First-principles data

According to r2SCAN, AmMoO6 (P21/c) has a magnitude of the spin contribution to the americium magnetic moment in the presence of SOC of 2.37 μB and a net spin magnetic moment including spin–orbit interaction of 1.42 μB per formula unit.